Simulation summary

Q: What does DFT (LDA) give for ISbZn2 in P3m1, trigonal?
A: The softest optical mode frequency at q = 0 (negative if unstable) is 32.77 1/cm.

Task: estimate the PET-OMAD-S (machine-learned potential) result for GeSi in Imm2, orthorhombic ((100) biaxial strain, ε∥ = -2.25%, ε⊥ = 0).
Answer: softest optical mode frequency at q = 0 (negative if unstable) 88.30 1/cm

Task: estimate the DFT-PBEsol result for wurtzite BeO in P63mc, hexagonal.
Answer: softest optical mode frequency at q = 0 (negative if unstable) 323.7 1/cm, ⟨ε∞⟩ 3.124, n_avg (long-wavelength limit, mean over directions) 1.767 and birefringence (ne − no) 0.020
When BeO (P63mc) is measured, the electronic permittivity is 3 (alpha, 300 K, approximate), the refractive index is 1.72 (hexagonal, at 589 nm) and the size of the birefringence is 0.014 (single crystal).

Q: What does GFN1-xTB (tight binding) give for RuCo2NiSi8 in P4/mmm (remark: doubtful: it relaxed to a cell whose proportions differ from the given one's by over 8%)?
A: The softest optical mode frequency at q = 0 (negative if unstable) is 26.13 1/cm.

Task: estimate the MACE-MPA-0 (machine-learned potential) result for CrMoN2 in R-3m, rhombohedral (remark: not the ground state; doubtful: it relaxed to a cell whose proportions differ from the given one's by over 8%).
Answer: softest optical mode frequency at q = 0 (negative if unstable) -77.77 1/cm

Task: estimate the SevenNet-l3i5 (machine-learned potential) result for Ba2SnZrO6 in P4/mmm.
Answer: softest optical mode frequency at q = 0 (negative if unstable) 79.42 1/cm

Q: What does PET-OMAD-S (machine-learned potential) give for PtPdZn2 in Pmmm?
A: The softest optical mode frequency at q = 0 (negative if unstable) is 92.45 1/cm.

Q: What does DFT-PBEsol give for Na2SeO in P63mc?
A: The softest optical mode frequency at q = 0 (negative if unstable) is -83.77 1/cm.

Q: What does EAM (force field) give for Fe3Pd in P-3m1, trigonal?
A: The softest optical mode frequency at q = 0 (negative if unstable) is 19.40 1/cm.

Task: estimate the DFT-PBE result for WSnO4 in P4/mmm.
Answer: softest optical mode frequency at q = 0 (negative if unstable) 127.4 1/cm

Q: What does MACE-MPA-0+D3(BJ) (machine-learned potential) give for CGe2O6 in C2, monoclinic?
A: The softest optical mode frequency at q = 0 (negative if unstable) is 118.6 1/cm.

Q: What does DFT-r2SCAN give for BeO4Te in I-4, tetragonal?
A: The softest optical mode frequency at q = 0 (negative if unstable) is 157.5 1/cm, the ⟨ε∞⟩ is 2.860, the n_avg (long-wavelength limit, mean over directions) is 1.691 and the birefringence (ne − no) is 0.036.

Q: What does SevenNet-0 (machine-learned potential) give for GeMnN2 in P3m1, trigonal (remark: not the ground state)?
A: The softest optical mode frequency at q = 0 (negative if unstable) is 89.32 1/cm.

Q: What does DFT-PBE give for CdSSeZn in Pmm2, orthorhombic (under uniaxial strain of -1.6% in the [001] direction)?
A: The softest optical mode frequency at q = 0 (negative if unstable) is 59.96 1/cm.

Task: estimate the DFT-PBEsol result for LaO3Y in P-3m1, trigonal.
Answer: softest optical mode frequency at q = 0 (negative if unstable) 72.21 1/cm, ⟨ε∞⟩ 4.717, n_avg (long-wavelength limit, mean over directions) 2.172 and birefringence (ne − no) -0.034

Task: estimate the DFT-r2SCAN result for a sheet of IrO2 (+0.5% biaxial strain in its plane).
Answer: softest optical mode frequency at q = 0 (negative if unstable) 421.1 1/cm